Computed values

crystal  symmetry  system  functional  remark  result
m-ZrO₂ (-111) slab in vacuum (P21/c, 8 cation layers)  -  per face and per 44 Å² cell: 4 O exchanged, each for 2 F  one-shot HSE06 on r²SCAN+rVV10 orbitals and geometries  not checked against measurements; the k-mesh can miss a band edge  ionization energy averaged over both surfaces 10.27 eV; electron affinity averaged over both surfaces 4.92 eV; computed VBM–CBM gap (counting any surface states) 5.35 eV
Ta(NtBu)(NEt2)3 adsorbed on Ru(0001), with a quarter layer of O in hcp hollows (2×2)  -  intact molecule, surface coverage 0.57 nm^-2  r²SCAN+rVV10  -  total Bader charge summed over the adsorbate atoms, net of nuclear charge 0.45 e; Δφ upon adsorption -1.16 eV
gas-phase reaction Y(NEtMe)3 → YH(NEtMe)2 + MeN=CHMe  -  -  transition-state theory on CCSD(T)//PBE0-D3(BJ)  not checked against measurements; the saddle lies below the separated products  log10 of the high-pressure-limit rate constant in s⁻¹ at 200 °C 0.9; log10 of the high-pressure-limit rate constant in s⁻¹ at 300 °C 4.3; log10 of the high-pressure-limit rate constant in s⁻¹ at 400 °C 6.8
gaseous OBr2⁺  -  doublet, cation of: oxygen dibromide  ωB97X-D3(BJ)  -  center-to-ligand O-Br separation 1.765 Å; Br-O-Br bond angle 120 degrees
clean NiSi(010) (Pnma setting, b the shortest axis)  -  surface Ni atom (bonded to 5 Si, and to Mg of the adsorbate; 0.1 Å below the adsorbate-free surface's top heavy atom) beside intact adsorbed MgCp2, θ = 0.89 nm⁻²  RPBE ΔSCF on r²SCAN+rVV10 geometries  its lab check passed, but had no case like this; the thin slab distorts; the surface is metastable, as it has a lower form; partly dissociated, with a bond stretched by over 18%; at best metastable, as a reacted form is lower  Ni 2p3/2 BE shift from the substrate signal -0.55 eV
(111) surface of copper, initially bare, with 1.5 fluorine atoms added per square nanometer  -  recoil ejection of Cu from the surface, kick along the outward normal to the Cu atom, which has 9 Cu-Cu and 1 Cu-F bonds to the surface and lies 1.40 Å below the highest atom, 0.66 nm² cell at 0 K  PBEsol on r²SCAN geometries  the same calculation in r2SCAN missed its lab check on differences between elements' cohesive energies  ΔE for removal of neutral Cu to infinity (all atoms frozen) 4.81 eV
amorphous Si₃N₄ with 4.3 NH₂ and 4.3 NH per 100 Å² of surface  -  reaction [C2H3O2]* + RuCpEt(CO)2 → [C2H3O2]Ru(C5H5)Et(CO)* + CO (RuCpEt(CO)2 = dicarbonyl(cyclopentadienyl)(ethyl)ruthenium) at a full inhibitor layer of acetic acid (bound by AcOH + NH2* → C2H3O2* + NH3; 4.3 per nm²), less one molecule per cell,, slab cell with a surface area of 1.16 nm²  HSE06-D3(BJ)//r²SCAN+rVV10  not checked against measurements; its edge-sharing tetrahedra may be unusually reactive; one patch of a glass that a learned potential made; the slab has a lower form  ΔE_r for forming the adsorbed products from the non-interacting reactants 1.01 eV; reaction energy from the separated reactants to the separated products 1.28 eV
thermal ALD of Rh on Rh(111) using sequential Rh(acac)(cod), O₂ and NH₃ pulses  -  doses: 10 Pa for 2 s then 100 Pa for 10 s then 100 Pa for 10 s, with 5 s purges, acac: acetylacetonate, cod: 1,5-cyclooctadiene  a mean-field microkinetic model on RPBE//rev-vdW-DF2 (worse than guessing on published processes)  this model missed its lab check; the model has no sink for the precursor's carbon, so any that stays limits growth; etching; that may be false, as this functional puts deposition too far uphill; the outcome rests on a by-product's vapour pressure, which is very unsure; etching may be this functional's error  net Rh growth per cycle at 400 °C -1.5 atoms/nm²
H₂Se adsorbate on a clean TiN(100) substrate  -  intact molecule, surface coverage 0.86 nm^-2  r²SCAN+rVV10  the program warned about an electronic state  substrate deformation energy E_def,sub 0.04 eV; deformation energy of the adsorbate 0.00 eV; interaction energy of the deformed adsorbate and surface -0.61 eV; E_ads,nl (nonlocal dispersion part of the adsorption energy) -0.20 eV; change in zero-point vibrational energy on adsorption 0.04 eV; highest harmonic vibrational frequency of the adsorbate 2352 cm^-1
a-SiO₂ (4.1 OH/nm²)  -  reaction [C2H5O]* + MoO2Cl2 → Cl* + [C2H5O]MoO2Cl at a full inhibitor layer of ethanol (bound by EtOH + OH* → C2H5O* + H2O; 3.4 per nm²), less one molecule per cell,, in-plane cell area 1.45 nm², pressure of the gas 10 Pa  transition-state theory on r²SCAN+rVV10  not checked against measurements; one patch of a glass that a learned potential made; the slab has a lower form; with estimated vibrations  log10 of the net rate per site in s⁻¹ at 250 °C, ignoring competing reactions -5.3; log10 of the net rate per site in s⁻¹ at 400 °C, ignoring competing reactions -4.2; log10 of the net rate per site in s⁻¹ at 550 °C, ignoring competing reactions -3.5
gas-phase abstraction Rh(acac)3 + H → Rh(CH3C(O)CHC(CH2)O)(acac)2 + H2  -  acac: acetylacetonate  ωB97X-D3(BJ)  -  reaction entropy ΔS_r (298 K, 1 bar) 27.7 J/(mol K); reaction zero-point energy change ΔE_ZPE -8.5 kJ mol⁻¹
elementary step HCO* + * → CH* + O* on Al₃Ti(110) with Al termination  -  -  harmonic transition-state theory on r²SCAN+rVV10//rev-vdW-DF2  the same calculation in rev-vdW-DF2 missed its lab check on barriers  log10 of the forward rate constant in s⁻¹ at 200 °C 11.4; log10 of the forward rate constant in s⁻¹ at 300 °C 11.7; log10 of the forward rate constant in s⁻¹ at 400 °C 11.9; common logarithm of the rate constant of the back reaction in s⁻¹ per site, at 300 °C and unit coverages -6.8
amorphous-phase InGaZnO₄  -  Zn atom (with a share of the trapped electrons; neighbours O at 1.96, 2.00 and 2.18 Å; nearest metal Zn at 2.55 Å; 4.4 Å from the defect) at an O vacancy holding one H (charge -1; as H on metal; the missing O was bonded to 1 In, 2 Ga and 1 Zn; nearest metals Ga at 1.8 Å, Ga at 2.1 Å, In at 2.3 Å, Zn at 2.4 Å and In at 3.7 Å)  DFT-r2SCAN  not checked against measurements; a learned potential made the glass; metals trap two of the electrons, and in HSE06 such forms are almost never as stable as charge +1; without the cell's charged background, about 0.2 eV higher per unit of positive charge; with the core hole its sign may differ  initial-state Zn 1s core-level binding energy shift relative to the Zn average in the defect-free film 0.66 eV; initial-state ΔBE(Zn 1s) vs. the same atom without the defect 0.30 eV
elementary step COOH* + * → CO₂* + H* on Mo₃Si(110) with Si termination  -  -  rev-vdW-DF2  this method missed its lab check  forward barrier E_a,fwd, referenced to the adsorbed reactant 0.92 eV
Mo(NH₂)I* → MoI* + NH₂* on the Mo/N-terminated β-Mo₂N(001) surface  -  -  optB88-vdW//rev-vdW-DF2  the same calculation in rev-vdW-DF2 missed its lab check; the program warned about an electronic state  forward barrier E_a,fwd, referenced to the adsorbed reactant 1.14 eV
In-Gd co-doped wurtzite AlN with 4.17% In and 4.17% Gd on the cation sites  -  fully relaxed, single Al₄₄In₂Gd₂N₄₈ SQS, single domain  DFT-r2SCAN  not checked against measurements  piezoelectric coefficient e33 1.47 C/m2; piezoelectric coefficient e31 -0.58 C/m2; piezoelectric coefficient e15 -0.33 C/m2; effective piezoelectric stress coefficient e31,f of a clamped film -1.04 C/m2
antipolar orthorhombic Pbca HfO₂ with a nickel cation fraction of 6.25% and a compensating oxygen-vacancy concentration of 3.12% of O sites  -  unstressed, disorder represented by a single Hf₃₀Ni₂O₆₂ quasirandom cell  r²SCAN+rVV10  not checked against measurements  min(a_pc, b_pc, c_pc) 4.982 Å; length of the middle pseudocubic axis 5.064 Å; maximum pseudocubic lattice parameter 5.200 Å
wurtzite AlN with Er on 8.33% of the cation sites  -  stress-free, one quasi-random Al44Er4N48 cell  DFT-r2SCAN  the same calculation in HSE06 missed its lab check; 4f levels left out  computed VBM–CBM gap (counting any defect levels) 4.28 eV
CoSi2  Fm-3m  fluorite-type structure, in shear on (111) along [-1-12], other stresses relaxed  DFT-r2SCAN  not checked against measurements; approximate; only a few wavevectors were tested  σ_true at first loss of stability (by phonon softening) 5.18 GPa; engineering shear strain at the onset of instability 10.6 %
β-Ga2O3  C2/m  C on O's site, on the O site with 3 Ga neighbours at a mean 1.87 Å, net spin 1 μB at charge +5 and 0 μB at charge +4  HISS  it has rearranged away from the named sites; the same atoms are lower as another defect; an unsure charge correction; such values missed their lab check  energy released on relaxing charge state +5 from the equilibrium geometry of charge state +4 to its own 1.58 eV; energy released on relaxing charge state +4 from the equilibrium geometry of charge state +5 to its own 2.49 eV
H-covered diamond(111)  -  neutral Ge atom on C's site, lateral cell size 0.88 nm²  r²SCAN+rVV10  its k-points omit Γ, so the gap may be too wide  computed gap of the thin slab with its surface states (with Ge in the third atomic layer) 3.02 eV; computed gap of the thin slab with its surface states (with Ge in the fourth atomic layer) 3.05 eV
NbNiP₂  Pnma  geometry optimized at the r²SCAN level, axis convention b < a < c  r²SCAN + SOC  -  ballistic conductance per unit area across the (111) plane 0.295 ×10¹⁵ S/m²
gaseous ZnEt2(thf)  -  name: diethyl(tetrahydrofuran)zinc  ωB97M-V//ωB97X-D3(BJ)  -  E(cation//cation) − E(cation//neutral) -0.85 eV
gaseous CH2=C=CH2  -  name: allene  ωB97X-D3(BJ)  -  d(C-H) 1.085 Å; bond distance R(C-C) 1.302 Å
a-Ta₂O₅ (4.7 OH/nm²)  -  ethanol adsorbed, slab cell with a surface area of 1.27 nm²  r²SCAN+rVV10  not checked against measurements; one patch of a glass that a learned potential made; the slab has a lower form  molecular E_ads, negative for exothermic adsorption -1.20 eV
amorphous mixed oxide of indium, gallium and zinc in the atomic proportions 4:2:3  -  O atom (bonded to 1 In, 2 Ga and 1 Zn at 1.91 to 2.31 Å), no defects, quench #3  DFT-r2SCAN  such values missed their lab check; a learned potential made the glass; the sign means little, as η is near 1  ¹⁷O QCC (C_Q) 2.10 MHz; EFG tensor asymmetry 0.91
the reaction MoCp(CO)2(NO)* → Mo(CO)2(NO)* + (Cp)* on Mo(321)  -  -  rev-vdW-DF2  this method missed its lab check; it probably has a faster way to split; only an estimate, as no saddle converged; further bonds break past the saddle  forward barrier E_a,fwd, referenced to the adsorbed reactant 1.34 eV; E_TS relative to the gas-phase reactant -4.97 eV
gaseous AlH2(EtCp)  -  10 Pa in N₂ carrier gas at 100 Pa  unimolecular rate theory on r²SCAN-D4//PBE0-D3(BJ)  the same calculation in ωB97M-V missed its lab check on main-group rates  log10 of the upper limit to the total single-step unimolecular decomposition rate in s⁻¹ at 100 °C -12.5; log10 of the upper limit to the total single-step unimolecular decomposition rate in s⁻¹ at 200 °C -7.1; log10 of the upper limit to the total single-step unimolecular decomposition rate in s⁻¹ at 300 °C -3.5; log10 of the upper limit to the total single-step unimolecular decomposition rate in s⁻¹ at 400 °C -1.0; temperature giving an upper bound of 0.01 s⁻¹ on the total first-order rate constant for one-step unimolecular decomposition 355 °C
single Mo adatom at a close-packed step of fcc Co(100)  -  -  transition-state theory on r²SCAN+rVV10 with RPBE's prefactor  this method missed its lab check on barriers; the adatom is metastable, as it's lower once it enters or rearranges the surface  jump rate per path parallel to the step at its foot, 25 °C 7.5e+06 s⁻¹; jump rate per path parallel to the step at its foot, 100 °C 9.9e+07 s⁻¹; jump rate per path parallel to the step at its foot, 250 °C 1.9e+09 s⁻¹; jump rate per path parallel to the step at its foot, 400 °C 9.6e+09 s⁻¹
interstitial O in a stack of amorphous HfO2 and amorphous SiO2 between TiN(001) electrodes with 1.7 more O per nm²  -  2.0 Å from the electrode's outer plane at interface 1 (with the amorphous HfO2), 8.6×10¹³ per cm²  DFT-PBEsol  one site in one model; the defect moves or rebonds away from this site  ΔN_Bader of the electrode due to the defect (positive for electrons gained) -0.91; Q_Bader(O) -1.28 e
TaRhGe  Pnma  geometry optimized at the r²SCAN level, axis convention b < a < c  LAK  -  ballistic conductance per unit area across the (001) plane 0.104 ×10¹⁵ S/m²; ballistic conductance per unit area across the (100) plane 0.111 ×10¹⁵ S/m²; ballistic conductance per unit area across the (010) plane 0.126 ×10¹⁵ S/m²; ballistic conductance per unit area across the (110) plane 0.122 ×10¹⁵ S/m²; ballistic conductance per unit area across the (101) plane 0.104 ×10¹⁵ S/m²; ballistic conductance per unit area across the (011) plane 0.121 ×10¹⁵ S/m²
fourth transition state in the aqueous cleavage of the Si-N bond of SiF3-NHSiH3 (a cluster model of silicon nitride) by H3PO4 with H3O⁺  -  3 further explicit waters, etchant at 1 mol/L, its parts already together, associative path; at this point: Si-N breaks and H transfer  ωB97M-V/SMD//B3LYP-D4  -  Wiberg bond index (WBI) for the Si-N bond to the departing group 0.03; intrinsic atomic orbital partial charge on the central silicon atom 2.02 e; leaving N atom charge (IAO) -1.02 e